DFT results

rev-vdW-DF2//r2SCAN+rVV10 predicts that the reaction 1/2 O2(g) → O(surface) on initially unpassivated silver (111) surface with oxygen adsorbed to an areal density of 20.8 atoms/nm² (0.86 nm² surface cell) (remark: r2SCAN+rVV10 missed its lab check; a rebuilt layer, which a real surface needn't reach; the slab may be too thin) has a mean reaction energy (from zero up to this coverage) of -0.38 eV and a mean reaction energy (from 13.9 per nm² up to this coverage) of -0.31 eV.